Computed values

formula & case & method & remark & result \\
\hline
vitreous GeS$_{2}$ & reaction S-S + HF → S-F + H-S of one molecule with one S-S bond, at one 2.02 Å bond picked for a low product and as typical, with the attacked S bonded to 1 S and 1 Ge, and the leaving S to 1 S and 1 Ge at an angle of 105° to the bond & transition-state theory on r2SCAN+rVV10 & not checked against measurements; a learned potential made the glass; no tunnelling or back reaction & log10 of the frequency factor in s⁻¹ at 900 °C, zero-point term included 12.3 \\
methyl-terminated OSG (SiCOH) with Me/Si ≈ 0.33 (Si$_{30}$C$_{10}$O$_{55}$H$_{30}$ cell) & reaction Si-O + NH3 → Si-NH2 + H-O of one molecule with one Si-O bond, single typical site: bond length 1.6 Å, Si under attack with 4 O neighbors, departing O with 2 Si neighbors and a bond angle of 153° & transition-state theory on r2SCAN+rVV10 & not checked against measurements; the glass is a bond-switching model; rough, as the saddle's unstable mode wasn't resolved; no tunnelling or back reaction & log10 of the frequency factor in s⁻¹ at 25 °C, zero-point term included 13.5; log10 of the rate constant in s⁻¹ from the pre-reaction complex at 400 °C 9.0; log10 of the rate in s⁻¹, normalized per bond, at the equilibrium gas loading for 1 bar and 400 °C -9.2; log10 of the frequency factor in s⁻¹ at 400 °C, zero-point term included 13.2; log10 of the rate constant in s⁻¹ from the pre-reaction complex at 900 °C 10.7; log10 of the rate in s⁻¹, normalized per bond, at the equilibrium gas loading for 1 bar and 900 °C -3.2 \\
hydrogenated amorphous silicon carbonitride (SiCN:H) with 39% H (modelled as Si36N22C28H54) & reaction Si-CH3 + H2S → Si-SH + CH4 of one molecule with one Si-CH3 bond, at one 1.87 Å bond picked for a low product, with the attacked Si bonded to 2 N and 2 C, and the leaving C to 3 H and 1 Si at angles of 109°, 110° and 114° to the bond & transition-state theory on r2SCAN+rVV10 & not checked against measurements; the glass is a bond-switching model; other bonds change too; no tunnelling or back reaction & log10 of the frequency factor in s⁻¹ at 25 °C, zero-point term included 14.6; log10 of the rate constant in s⁻¹ from the pre-reaction complex at 400 °C -1.2; log10 of the rate in s⁻¹, normalized per bond, at the equilibrium gas loading for 1 bar and 400 °C -7.9; log10 of the frequency factor in s⁻¹ at 400 °C, zero-point term included 13.7; log10 of the rate constant in s⁻¹ from the pre-reaction complex at 900 °C 4.9; log10 of the rate in s⁻¹, normalized per bond, at the equilibrium gas loading for 1 bar and 900 °C -2.0 \\
P2O5-SiO2 glass with an atomic ratio Si:P of 8:1 (model composition Si$_{32}$P$_{4}$O$_{74}$) & reaction Si-O + H2 → Si-H + H-O of one molecule with one Si-O bond, single typical site: bond length 1.62 Å, Si under attack with 4 O neighbors, departing O with 2 Si neighbors and a bond angle of 148° & transition-state theory on r2SCAN+rVV10 & not checked against measurements; the glass is a bond-switching model; no tunnelling or back reaction & log10 of the frequency factor in s⁻¹ at 900 °C, zero-point term included 11.4 \\
amorphous SiBCN with 8 at.% H (Si$_{28}$B$_{24}$N$_{54}$C$_{8}$H$_{10}$ model) & reaction Si-N + NH3 → Si-NH2 + H-N of one molecule with one Si-N bond, for one typical Si–N bond of length 1.67 Å, Si bound to 3 N and 1 C, departing N bound to 3 Si, Si–N–Si angles of 124° and 140° to this bond & transition-state theory on r2SCAN+rVV10 & not checked against measurements; the glass is a bond-switching model; other bonds change too; the attacked bond doesn't fully break; no tunnelling or back reaction & log10 of the frequency factor in s⁻¹ at 25 °C, zero-point term included 15.4; log10 of the frequency factor in s⁻¹ at 400 °C, zero-point term included 14.3; log10 of the frequency factor in s⁻¹ at 900 °C, zero-point term included 14.0 \\
hydrogenated amorphous silicon carbide (a-SiC:H, 42 at.% H, Si$_{40}$C$_{44}$H$_{60}$ cell) & reaction Si-Si + NH3 → Si-NH2 + H-Si of one molecule with one Si-Si bond, single representative site, bond length 2.31 Å, nearest neighbors 1 H, 2 C and 1 Si for the attacked Si and 2 C and 2 Si for the leaving Si, whose other bonds lie at 103°, 113° and 114° to the breaking bond & transition-state theory on r2SCAN+rVV10 & not checked against measurements; the glass is a bond-switching model; other bonds change too; no tunnelling or back reaction & log10 of the frequency factor in s⁻¹ at 25 °C, zero-point term included 14.2; log10 of the rate constant in s⁻¹ from the pre-reaction complex at 400 °C -9.4; log10 of the rate in s⁻¹, normalized per bond, at the equilibrium gas loading for 1 bar and 400 °C -16.2; log10 of the frequency factor in s⁻¹ at 400 °C, zero-point term included 12.9; log10 of the rate constant in s⁻¹ from the pre-reaction complex at 900 °C -0.3; log10 of the rate in s⁻¹, normalized per bond, at the equilibrium gas loading for 1 bar and 900 °C -6.9 \\
methylated silica glass (SiCOH) with three Si atoms for every two methyl groups (simulation cell Si$_{27}$C$_{18}$O$_{45}$H$_{54}$) & reaction Si-O + H2 → Si-H + H-O of one molecule with one Si-O bond, one typical bond, r = 1.64 Å, θ(Si–O–Si) = 138°, nearest neighbors of attacked Si: 3 O and 1 C, of leaving O: 2 Si & transition-state theory on r2SCAN+rVV10 & not checked against measurements; the glass is a bond-switching model; no tunnelling or back reaction & log10 of the frequency factor in s⁻¹ at 900 °C, zero-point term included 10.2 \\
Si$_{44}$N$_{62}$H$_{26}$ supercell representing amorphous SiN:H with 20 at% H & reaction Si-H + NH3 → Si-NH2 + H2 of one molecule with one Si-H bond, at one 1.48 Å bond selected for a low transition-state energy, attacked Si coordinated by H (1.48 Å) and three N (1.78, 1.81 and 1.82 Å), leaving H by 1 Si & transition-state theory on r2SCAN+rVV10 & not checked against measurements; the glass is a bond-switching model; no tunnelling or back reaction & log10 of the frequency factor in s⁻¹ at 25 °C, zero-point term included 13.0; log10 of the rate constant in s⁻¹ from the pre-reaction complex at 400 °C 1.5; log10 of the rate in s⁻¹, normalized per bond, at the equilibrium gas loading for 1 bar and 400 °C -0.6; log10 of the frequency factor in s⁻¹ at 400 °C, zero-point term included 12.2; log10 of the rate constant in s⁻¹ from the pre-reaction complex at 900 °C 5.8; log10 of the rate in s⁻¹, normalized per bond, at the equilibrium gas loading for 1 bar and 900 °C 2.1 \\
amorphous SiO2 & reaction Si-O + HF → Si-F + H-O of one molecule with one Si-O bond, at one 1.62 Å bond picked for a low transition state, with the attacked Si bonded to 4 O, and the leaving O to 2 Si at an angle of 128° to the bond & transition-state theory on r2SCAN+rVV10 & not checked against measurements; a learned potential made the glass; the highest of 2 saddles; no tunnelling or back reaction & log10 of the frequency factor in s⁻¹ at 900 °C, zero-point term included 12.0 \\
silicon-rich a-SiN:H ([H] = 13 at.%, cell composition Si$_{52}$N$_{56}$H$_{16}$) & reaction Si-N + NH3 → Si-NH2 + H-N of one molecule with one Si-N bond, for one representative 1.75 Å Si–N bond, attacked Si coordinated by 4 N, leaving N by 3 Si, at 118° and 127° to the breaking bond & transition-state theory on r2SCAN+rVV10 & not checked against measurements; the glass is a bond-switching model; the attacked bond doesn't fully break; a higher saddle may lie on the way; no tunnelling or back reaction & log10 of the frequency factor in s⁻¹ at 25 °C, zero-point term included 12.9; log10 of the rate constant in s⁻¹ from the pre-reaction complex at 400 °C -11.8; log10 of the rate in s⁻¹, normalized per bond, at the equilibrium gas loading for 1 bar and 400 °C -14.2; log10 of the frequency factor in s⁻¹ at 400 °C, zero-point term included 11.9; log10 of the rate constant in s⁻¹ from the pre-reaction complex at 900 °C -2.0; log10 of the rate in s⁻¹, normalized per bond, at the equilibrium gas loading for 1 bar and 900 °C -5.8 \\
hybrid organosilica glass (SiCOH) with CH$_{2}$ substituted for one in four bridging oxygens (simulation cell Si$_{32}$C$_{16}$O$_{48}$H$_{32}$) & reaction Si-C + HF → Si-F + H-C of one molecule with one Si-C bond, one site picked for a low-lying TS, d(Si–C) = 1.85 Å, attacked Si bound to 2 O + 2 C, leaving C to 2 H + 2 Si, ∠Si–C–X = 107°, 108°, 120° & transition-state theory on r2SCAN+rVV10 & not checked against measurements; the glass is a bond-switching model; no tunnelling or back reaction & log10 of the frequency factor in s⁻¹ at 900 °C, zero-point term included 12.4 \\
BSG dielectric containing four boron atoms per 15 silicon atoms (represented by Si$_{30}$B$_{8}$O$_{72}$) & reaction B-O + HF → B-F + H-O of one molecule with one B-O bond, one representative bond, r = 1.36 Å, attacked atom B (neighbors O ×3), leaving atom O (neighbors B ×1, Si ×1, bond angle 125°) & transition-state theory on r2SCAN+rVV10 & not checked against measurements; the glass is a bond-switching model; the attacked bond doesn't fully break; no tunnelling or back reaction & log10 of the frequency factor in s⁻¹ at 900 °C, zero-point term included 12.0 \\